{"compound": "amorphous-phase InGaZnO4", "system": "Zn atom (neighbours O at 1.94, 1.98 and 2.08 Å; nearest metal In at 2.83 Å; 5.28 Å from the defect) with the most spin in its sphere at an O vacancy holding one H (charge 0; as H on metal; the missing O was bonded to 1 In and 3 Zn; nearest metals Zn at 1.7 Å, Zn at 1.9 Å, Zn at 2.6 Å, In at 2.7 Å and Ga at 3.2 Å)", "method": "LAK on r2SCAN geometries", "remark": "not checked against measurements; a learned potential made the glass; the isotropic part lacks core polarization; this form is never the stable one in HSE06", "isotropic part of the ⁶⁷Zn hyperfine interaction [MHz]": 403, "principal ⁶⁷Zn HFCC (smallest in magnitude) [MHz]": 390, "intermediate-magnitude ⁶⁷Zn A-tensor principal component [MHz]": 393, "largest-magnitude principal value of the ⁶⁷Zn hyperfine tensor [MHz]": 427}
{"compound": "amorphous gallium-zinc oxide (1:1 Ga:Zn)", "system": "metal with the most spin at interstitial H (charge 0; with a neutral H atom or a hole on O)", "method": "HSE06 on r2SCAN geometries", "remark": "a learned potential made the glass; the isotropic part lacks core polarization; such forms are almost never the stable ones; some sites aren't minima in HSE06; some sites ionize in HSE06", "isotropic ⁶⁷Zn hyperfine coupling (mean over 8 sites where that is Zn) [MHz]": -22.0, "isotropic ⁶⁷Zn hyperfine coupling (lowest of 8 sites where that is Zn) [MHz]": -46.0, "isotropic ⁶⁷Zn hyperfine coupling (highest of 8 sites where that is Zn) [MHz]": 37.0, "scatter (1σ) of the isotropic ⁶⁷Zn hyperfine coupling (over 8 sites where that is Zn) [MHz]": 29}
{"compound": "amorphous gallium-zinc oxide (1:5 Ga:Zn)", "system": "Zn atom (neighbours O at 1.94, 2.01, 2.05 and 2.11 Å; H at 1.73 Å; nearest metal Zn at 2.84 Å; 1.73 Å from the defect) at interstitial H (charge 0; as H on metal; nearest metals Zn at 1.7 Å, Zn at 1.8 Å, Zn at 3.0 Å, Zn at 3.2 Å and Zn at 3.3 Å)", "method": "LAK on r2SCAN geometries", "remark": "a learned potential made the glass; the isotropic part lacks core polarization; this form is never the stable one in HSE06", "isotropic part of the ⁶⁷Zn hyperfine interaction [MHz]": -25.4, "principal ⁶⁷Zn HFCC (smallest in magnitude) [MHz]": -10.4, "intermediate-magnitude ⁶⁷Zn A-tensor principal component [MHz]": -21.5, "largest-magnitude principal value of the ⁶⁷Zn hyperfine tensor [MHz]": -44.2}
{"compound": "amorphous multicomponent oxide with In, Ga and Zn cations in a mole ratio of 1:3:6", "system": "Zn atom (neighbours O at 1.90, 1.92, 1.99 and 2.08 Å; nearest metal Ga at 2.72 Å; 4.28 Å from the defect) at an O vacancy (charge +1; the missing O was bonded to 2 Ga and 2 Zn; nearest metals Ga at 1.8 Å, Zn at 1.9 Å, Ga at 2.4 Å, Zn at 2.4 Å and Ga at 3.5 Å)", "method": "HSE06 on r2SCAN geometries", "remark": "not checked against measurements; a learned potential made the glass; the isotropic part lacks core polarization; this form is never the stable one in HSE06", "isotropic part of the ⁶⁷Zn hyperfine interaction [MHz]": 6.3, "principal ⁶⁷Zn HFCC (smallest in magnitude) [MHz]": 5.8, "intermediate-magnitude ⁶⁷Zn A-tensor principal component [MHz]": 6.0, "largest-magnitude principal value of the ⁶⁷Zn hyperfine tensor [MHz]": 7.3}